DFT results

DFT (PBEsol) predicts that the band of the bend of SiH bonded to Ge and two Si (2 modes per cell) beside the reacting site before the step SiH2Cl2(g) → SiH2Cl* + Cl* (at two bonded surface atoms (bare Ge and bare Ge)) on Si(110) with adsorbed H covering the rest of the surface (computational cell 1.3 nm² in area) (remark: not checked against measurements) has an infrared intensity (per cell, field normal to the surface) of 1.1 km/mol.

DFT (PBEsol) gives the band of the bend of OH bonded to Si (mixed with the Si-O stretch of OH bonded to Si; the lower in wavenumber of 2 such; 2 modes per cell) at the reacting site after the step O-H* + (O)2Hf(C5H5)(NMe2)* → (O)3Hf(C5H5)* + HNMe2 (earlier: HfCp(NMe2)3 binds at O-H and loses NMe2 as HNMe2, then the grafted group loses NMe2 as HNMe2 to another O-H) on amorphous SiO2 with 4.1 OH per nm² (1.5 nm² cell) (remark: not checked against measurements; one small patch, and a learned potential made the glass; the product may have lower forms; rough, from few k-points) an infrared intensity (per cell, summed over both in-plane directions) of 530 km/mol.

r2SCAN+rVV10 gives the band of the torsion of CH3 bonded to N (mixed with the skeletal bend at Hf bonded to three N and O; 3 modes per cell) at the reacting site after the step O-H* + Hf(NMe2)4 → O-Hf(NMe2)3* + HNMe2 on β-Si3N4(0001) with OH and NH coverages of 6.0 and 6.0 nm⁻² (computational cell 1.5 nm² in area) (remark: not checked against measurements; the product may have lower forms; less sure, as it couples to atoms that were held) an infrared intensity (per cell, field normal to the surface) of 27 km/mol.

DFT (PBEsol) predicts that the band of the antisymmetric Hf-O stretch of OH bonded to two Hf (mixed with the antisymmetric Hf-O stretch of O bonded to two Hf and Mo; 2 modes per cell) at the reacting site before the step O-H* + O-MoO2Cl* → (O)2MoO2* + HCl (earlier: MoO2Cl2 binds at O-H and loses Cl as HCl) on hydroxylated monoclinic HfO2(001) slab carrying 7.6 bridging OH groups per square nanometer (computational cell 1.1 nm² in area) (remark: not checked against measurements; less sure, as it couples to atoms that were held; rough, from few k-points) has an infrared intensity (per cell, summed over both in-plane directions) of 380 km/mol.

DFT (PBEsol) gives the band of the antisymmetric Si-Cl stretch of Cl bonded to Si (2 modes per cell) at the reacting site after the step O-Si(SiCl3)Cl2* + H2O → O-Si(SiCl3)Cl(OH)* + HCl (earlier: Si2Cl6 binds at O-H and loses Cl as HCl; SiCl3 = trichlorosilyl) on a-InGaZnO4 (6.9 OH/nm²) (computational cell 1.2 nm² in area) (remark: not checked against measurements; one small patch, and a learned potential made the glass; another conformer than in r2SCAN+rVV10; the product may have lower forms; rough, from few k-points) an infrared intensity (per cell, summed over both in-plane directions) of 280 km/mol.

rev-vdW-DF2 predicts that the band of the antisymmetric C-H stretch of CH3 bonded to C (mixed with the C-H stretch of CH2 bonded to two C; 2 modes per cell) at the reacting site after the step O-H* + Si(nPr)Cl3 → O-Si(nPr)Cl2* + HCl on hydroxylated α-Al2O3(0001) (15.3 bridging OH/nm²) (computational cell 1.4 nm² in area) (remark: not checked against measurements; the product may have lower forms) has an infrared intensity (per cell, field normal to the surface) of 11 km/mol.